{"compound": "fischesserite (Ag3AuSe2)", "method": "r2SCAN+rVV10", "lowest optical phonon frequency at Γ [1/cm]": 30, "highest optical phonon frequency for q → 0 including the nonanalytic term [1/cm]": 213}
{"compound": "NaMgPO4", "space_group": "I-4", "method": "r2SCAN+rVV10", "lowest optical phonon frequency at Γ [1/cm]": 132, "highest optical phonon frequency for q → 0 including the nonanalytic term [1/cm]": 1135}
{"compound": "Ga2As2Te5", "space_group": "P-3m1", "method": "r2SCAN+rVV10", "lowest optical phonon frequency at Γ [1/cm]": 17, "highest optical phonon frequency for q → 0 including the nonanalytic term [1/cm]": 289}
{"compound": "AgAuH2S2", "space_group": "P2/c", "method": "r2SCAN+D4", "lowest optical phonon frequency at Γ [1/cm]": 19, "highest optical phonon frequency for q → 0 including the nonanalytic term [1/cm]": 2556}
{"compound": "Zr(CN2)2", "space_group": "C2/m", "method": "r2SCAN+rVV10", "lowest optical phonon frequency at Γ [1/cm]": 153, "highest optical phonon frequency for q → 0 including the nonanalytic term [1/cm]": 2270}
{"compound": "alpha-HgS", "method": "r2SCAN+rVV10", "lowest optical phonon frequency at Γ [1/cm]": 37, "highest optical phonon frequency for q → 0 including the nonanalytic term [1/cm]": 358}
{"compound": "Na4SrAs2", "space_group": "R-3m", "method": "r2SCAN+rVV10", "lowest optical phonon frequency at Γ [1/cm]": 79, "highest optical phonon frequency for q → 0 including the nonanalytic term [1/cm]": 249}
{"compound": "beta-ZnMoO4", "method": "r2SCAN+rVV10", "lowest optical phonon frequency at Γ [1/cm]": 97, "highest optical phonon frequency for q → 0 including the nonanalytic term [1/cm]": 903, "average polar-mode frequency ⟨ω⟩ [1/cm]": 201}
{"compound": "Na2CuP", "space_group": "Cmcm", "method": "r2SCAN+rVV10", "lowest optical phonon frequency at Γ [1/cm]": 109, "highest optical phonon frequency for q → 0 including the nonanalytic term [1/cm]": 400, "average polar-mode frequency ⟨ω⟩ [1/cm]": 154}
{"compound": "Cs3YF6", "space_group": "I4/mmm", "method": "r2SCAN+rVV10", "lowest optical phonon frequency at Γ [1/cm]": -125, "highest optical phonon frequency for q → 0 including the nonanalytic term [1/cm]": 504}
{"compound": "HgV2O6", "space_group": "P-1", "method": "r2SCAN+rVV10", "lowest optical phonon frequency at Γ [1/cm]": 70, "highest optical phonon frequency for q → 0 including the nonanalytic term [1/cm]": 1056, "lowest principal value of static εr": 7.67}
{"compound": "Pb2SeI2", "space_group": "R-3m", "method": "r2SCAN+rVV10", "lowest optical phonon frequency at Γ [1/cm]": 39, "highest optical phonon frequency for q → 0 including the nonanalytic term [1/cm]": 150, "average polar-mode frequency ⟨ω⟩ [1/cm]": 54}
{"compound": "LiBr·H2O", "space_group": "Pmma", "method": "r2SCAN+rVV10", "lowest optical phonon frequency at Γ [1/cm]": 70, "highest optical phonon frequency for q → 0 including the nonanalytic term [1/cm]": 3553}
{"compound": "Cs3Bi2Cl9", "space_group": "P-3m1", "method": "r2SCAN+rVV10", "lowest optical phonon frequency at Γ [1/cm]": 24, "highest optical phonon frequency for q → 0 including the nonanalytic term [1/cm]": 291}
{"compound": "BiPSeS3", "space_group": "P-1", "method": "r2SCAN+D4", "lowest optical phonon frequency at Γ [1/cm]": 44, "highest optical phonon frequency for q → 0 including the nonanalytic term [1/cm]": 563}
{"compound": "CsTlCl2", "space_group": "Fm-3m", "method": "r2SCAN+rVV10", "lowest optical phonon frequency at Γ [1/cm]": 39, "highest optical phonon frequency for q → 0 including the nonanalytic term [1/cm]": 172, "average polar-mode frequency ⟨ω⟩ [1/cm]": 44}